Computed values

monoclinic Mo7N8Ta [Cm], P atom occupying a N lattice site (site 5 of 6), 1 out of 16 by DFT-r2SCAN => lattice constant a 10.15 Å, lattice constant b 5.819 Å, lattice constant c 5.683 Å, mean distance from the doped site to its 6 nearest neighbours 2.368 Å, change in volume per atom 3.126 %